First-principles data

HSE06 hybrid DFT gives the neutral Ti<sub>Hf</sub> defect in In<sub>2</sub>Ti<sub>4</sub>Hf<sub>2</sub>C [No. 139] (36-atom cell, from the pure elements) (remark: doubtful: it includes the strain energy of another functional's geometry) a defect formation enthalpy ΔH<sub>f</sub> of 0.06 eV. rSCAN gives GeSc2Te4 [I-4m2] a computed E<sub>gap</sub> of 0.46 eV. DFT-LDA predicts that the As<sub>Li</sub> defect in ferroelectric NbLiO<sub>3</sub> (1 in 8) has a maximum site-projected spin moment of 0.007 μB. HSE06 hybrid DFT predicts that the S<sub>O</sub> defect (site 1 of 4) in Sr<sub>2</sub>GeO<sub>4</sub> [No. 14] (1 in 16) has a lattice parameter along the a axis of 6.040 Å, a lattice constant b of 7.294 Å, a cell parameter along the c axis of 11.51 Å, an average distance from the dopant atom to the nearest neighboring atom of 2.157 Å and a lattice volume change on a per-atom basis of 4.912 %. HSE06 hybrid DFT predicts that the Sc<sub>Zr</sub> defect (next to 4 Mg and 8 Zr) in ZnZr<sub>4</sub>Mg [No. 123] (1 in 16) has an electronic DOS in a window of about ±0.4 eV centered on the Fermi energy of 0.624 states/eV per atom. r2SCAN meta-GGA predicts that a film with its surfaces parallel to the (001) planes of Sn<sub>2</sub>Pd<sub>8</sub>Pt (about 12 Å thick (on the ordered crystal's own axes)) has a WF of 4.83 eV. DFT-LDA gives an atomically thin sheet of MoW<sub>3</sub>S<sub>4</sub>Te<sub>4</sub> [No. 8] (1 layer) an ionization energy of 5.31 eV. r²SCAN-L gives the Pd<sub>Cu</sub> defect in AlCuIrRu [No. 99] (1 in 8) (remark: doubtful: it includes the strain energy of another functional's geometry) an energy of substitution of -0.32 eV.